DFT results

| Crystal | Symmetry | Theory | Lowest direct band-to-band transition energy minus band gap in DD-r2SCANH [eV] |
|---|---|---|---|
| trigonal ordered Ga$_{0.75}$Al$_{0.25}$Te$_{0.25}$Se$_{0.75}$ | P3m1 | DD-r²SCANH with spin-orbit coupling | 0.18 |